DFT results

CaF2 (space group Fm-3m), B on F's site | r2SCAN meta-GGA (remark: this charge state isn't settled) | distance from the B atom to its nearest neighbour, F (charge +4): 1.39 Å | displacement of the B atom from the lattice site (charge +4): 0.67 Å | distance from the B atom to its nearest neighbour, F (charge +2): 1.52 Å | displacement of the B atom from the lattice site (charge +2): 0.47 Å | distance from the B atom to its nearest neighbour, F (charge +1): 1.41 Å | displacement of the B atom from the lattice site (charge +1): 0.53 Å